crystal & case & functional & remark & result \\
\hline
SiHCl$_3$(ads) → SiHCl$_2$(ads) + Cl(ads) on Ni-terminated δ-Ni$_2$Si(100) (axes b < a < c), Si-precovered at 13.4 nm⁻² & supercell area of 1.05 nm² & rev-vdW-DF2 & this method missed its lab check on clean surfaces' barriers; it binds differently on the clean surface & transition-state energy relative to that on the clean surface, both referenced to the gas phase 1.33 eV \\
SiO$_2$/Si(001) & O atom (bonded to 1 P at 1.64 Å and 1 Si at 1.64 Å with an angle of 152°; bonded to the added P; 0.7 Å into the Si from the interface) at a Si dangling bond (backed by two Si and one O) with P in place of the Si (charge 0; 1.1 Å into the Si from the interface) in a stack & PBEsol ΔSCF on HSE06 geometries & atoms' shifts narrowly missed their lab check; one small model of the interface & O 1s BE shift vs. the same atom without the defect 0.19 eV; contribution of initial-state effects to the oxygen 1s XPS shift compared with the same atom without the defect 0.43 eV; core-hole screening contribution to the O 1s shift with respect to the same atom in the absence of the defect -0.24 eV \\